DFT results

- Zr3Hf3GeSi2 [P-62m]: PBEsol heat of formation -0.76 eV/atom
- AgNiI4 [#5]: LDA (remark: doubtful: it includes the strain energy of another functional's geometry) heat of formation -0.40 eV/atom
- IrCo3Al4 [P4/mmm]: optB88-vdW heat of formation -0.70 eV/atom
- MgZrRuRh [#111]: PET-MAD-S 1.6 (machine-learned potential) heat of formation -0.63 eV/atom
- Pd12AuSn3 [P4/mmm]: PET-OMat-S (machine-learned potential) heat of formation -0.40 eV/atom
- Ta2NbW2Al4 [#12]: PBEsol heat of formation -0.12 eV/atom
- K2ZnSe2 [#72]: r²SCAN+rVV10 (remark: doubtful: it includes the strain energy of another functional's geometry) heat of formation -1.22 eV/atom
- MoAu4 [#87]: RPA@r²SCAN heat of formation 0.27 eV/atom